| Compound | System | Theory | Remark | Impurity potential seen by electrons 1.21 eV from EC at a crystal momentum transfer of 0.67 Å⁻¹ (rms matrix element × V_cell) [eV Å³] |
|---|---|---|---|---|
| C2/m β-Ga₂O₃ with 4.17% Lu-for-Ga substitution (1.6×10²¹ dopants per cm³) | periodic array of neutral dopants, site beside 6 O, at the undoped r2SCAN lattice, site symmetry m, no spin-orbit coupling | r2SCAN meta-GGA | not checked against measurements | 41 |